Q: What does r2SCAN give for H_O in low-density a-InGaZnO4 (5.24 g/cm³) (charge: +1, H–Zn bond: 1.81 Å, H–In bond: 1.97 Å, nearest O to H: 2.79 Å) (remark: a learned potential made the glass; this method's wavenumbers just missed their lab check)?
A: The harmonic ν_max of H is 1188 cm⁻¹ and the QB(H) is -0.45 e.